{"compound": "Mg2HgZnTe4(11-20) slab", "space_group": "R3m", "system": "11.4-Å-thick slab", "method": "PBE", "EA [eV]": 3.97}
{"compound": "sphalerite ZnTe", "system": "neutral interstitial Te, 32-atom simulation cell, Te-rich chemical potentials", "method": "PBE", "defect formation energy [eV]": 2.53}
{"compound": "GaAlNP", "space_group": "P3m1", "system": "(11-20) surface, 5.2 Å film", "method": "r2SCAN", "valence band maximum below the vacuum level [eV]": 5.58}
{"compound": "Ge3Si2C", "space_group": "Cm", "system": "As substitutional on Ge (next to 1 C), 1-in-18 replacement", "method": "optB86b-vdW", "DOS within ~0.4 eV of E_F [states/eV per atom]": 0.124}
{"compound": "Cu", "space_group": "Fm-3m", "method": "LDA", "DOS within ~0.2 eV of E_F [states/eV per atom]": 0.288, "mean magnitude of the group velocity on the Fermi surface [10⁵ m/s]": 11.11}
{"compound": "trigonal Te", "space_group": "P3121", "system": "(0001) surface, 9.9 Å film", "method": "PBE+SOC", "work function Φ [eV]": 4.59, "measured": "Te (P3121): work function 4.7 eV (contact potential)"}
{"compound": "Pt2STe2Se", "space_group": "P3m1", "method": "LDA", "remark": "doubtful: it includes the strain energy of another functional's geometry", "excess enthalpy over a mechanical mixture of P3m1 Pt2SSe3 and P3m1 Pt2STe3 [meV per atom]": -4.456}
{"compound": "HfTiS4", "space_group": "C2/c", "method": "r²SCAN+D3(BJ)", "unit cell dimension a [Å]": 11.55, "cell length b [Å]": 7.042, "c-axis lattice parameter [Å]": 6.088, "density ρ [g/cm3]": 4.756, "mean nearest-neighbor separation [Å]": 2.450, "β angle of the conventional unit cell [deg]": 90.00}
{"compound": "hexagonal Na3Bi", "space_group": "P63/mmc", "system": "neutral Na vacancy, 24-atom cell, Bi-rich", "method": "r2SCAN", "defect formation energy [eV]": 0.38}
{"compound": "ScAlB10N12", "space_group": "Imm2", "method": "PET-OMAD-S+D3(BJ) (machine-learned potential)", "frequency of the highest optical mode at Γ in the computed cell [cm-1]": 1600}
{"compound": "MoS2", "system": "neutral Mo-on-S antisite in a sheet, 36-atom cell", "method": "HSE06@PBE", "theoretical energy gap between occupied and unoccupied states [eV]": 1.456, "M_tot per cell [μ_B]": 2, "largest local magnetic moment (spin contribution) [μ_B]": 1.656}
{"compound": "PtSeTe", "space_group": "P3m1", "system": "neutral antisite Pt on the Se sublattice, vs. pure elements, 27 atoms/cell", "method": "PBE", "remark": "doubtful: it includes the strain energy of another functional's geometry", "defect formation energy [eV]": 0.50}
{"compound": "orthorhombic PtSi(010) slab", "system": "3.6-Å-thick slab", "method": "PBE", "remark": "doubtful", "DOS within ~0.4 eV of E_F [states/eV per atom]": 0.535}
{"compound": "Ru4Co2CuNiAl4", "space_group": "C2/m", "method": "SevenNet-l3i5 (machine-learned potential)", "B_0 [GPa]": 200}
{"compound": "W2Re2S4TeSe3", "space_group": "Pm", "method": "PBE+D3(BJ)", "average distance from Se to its 3 nearest neighbors [Å]": 2.534, "average distance from Te to its 3 nearest neighbors [Å]": 2.733}
{"compound": "Ti2SeS", "space_group": "Imm2", "method": "PBE", "remark": "doubtful", "DOS within ~0.2 eV of E_F [states/eV per atom]": 0.210}
{"compound": "ilmenite-type ZnGeO3", "space_group": "R-3", "system": "neutral antisite Zn on the Ge sublattice, cell size N_atoms = 40", "method": "PBEsol", "average outward displacement of the defect's nearest neighbors [Å]": 0.096, "largest host-atom relaxation distance [Å]": 0.141}
{"compound": "IrO2(110) slab", "space_group": "P4_2/mnm", "system": "9.5-Å-thick slab", "method": "PBE", "DOS within ~0.2 eV of E_F [states/eV per atom]": 0.694}
{"compound": "IrPtGeSi(010) slab", "space_group": "Pmc2_1", "system": "18.2-Å-thick slab", "method": "PBEsol", "DOS within ~0.2 eV of E_F [states/eV per atom]": 0.187}
{"compound": "CaF2-type CoSi2", "method": "PBEsol", "enthalpy of formation [eV per atom]": -0.56, "measured": "formation enthalpy -24.6 kcal/mol (298 K)"}
{"compound": "LaY3Ta2Nb2O16", "space_group": "C2", "method": "MACE-MPA-0 (machine-learned potential)", "enthalpy of formation [eV per atom]": -3.34}
{"compound": "Hg5SeTe4(010) slab", "space_group": "Cm", "system": "6.8-Å-thick slab", "method": "PBE+D3(BJ)", "valence band maximum below the vacuum level [eV]": 4.69}
{"compound": "HfSSe", "space_group": "C2/m", "system": "sheet, 2 layers", "method": "r²SCAN+D3(BJ)", "mean nearest-neighbor separation [Å]": 2.577, "distance between the outermost atomic planes [Å]": 9.319, "mean interlayer spacing ⟨d⟩ [Å]": 6.115}
{"compound": "CaZn3Se4(010) slab", "space_group": "Amm2", "system": "15.2-Å-thick slab", "method": "PET-OMAD-S (machine-learned potential)", "specific surface energy [J m⁻²]": 0.92}
{"compound": "BaSrTi2O6", "space_group": "R3m", "system": "As substituting for O (6-fold site), 1 in 18", "method": "PBEsol", "unit cell dimension a [Å]": 5.641, "c-axis lattice parameter [Å]": 14.11, "doped-site bond distance d_avg, averaged over the 2 nearest neighbours [Å]": 2.433, "relative change in volume per atom [%]": 6.080}
{"compound": "Pt2SSe3", "space_group": "P3m1", "system": "Br substitutional on Se (site 1 of 3), 1-in-12 replacement", "method": "LDA", "remark": "doubtful: it includes the strain energy of another functional's geometry", "substitutional energy [eV]": 0.35}
{"compound": "TlSbSn2O6", "space_group": "Amm2", "method": "optB88-vdW", "theoretical band-gap energy [eV]": 0.69}
{"compound": "In2SbBi", "space_group": "P4mm", "method": "PBE+D3(BJ)", "cell volume per atom [Å³ per atom]": 28.4}
{"compound": "NaYS2(11-20) slab", "space_group": "R-3m", "system": "3.9-Å-thick slab", "method": "PBEsol", "valence band maximum below the vacuum level [eV]": 5.61}
{"compound": "TiNiGeSi(100) slab", "space_group": "Pmn2_1", "system": "5.7-Å-thick slab", "method": "PBEsol", "work function Φ [eV]": 4.48}
{"compound": "zinc-blende SiGe", "method": "HSE06@PBE", "theoretical band-gap energy [eV]": 1.10, "measured": "Si0.5Ge0.5 (alloy, amorphous): optical gap 1.45 eV (film, hydrogenated a-Si,Ge:H, about 50 at.% Ge, glow discharge, Tauc plot)"}
{"compound": "tetragonal FeTe", "method": "r²SCAN+rVV10", "magnetic moment per atom [μ_B/atom]": 1.22}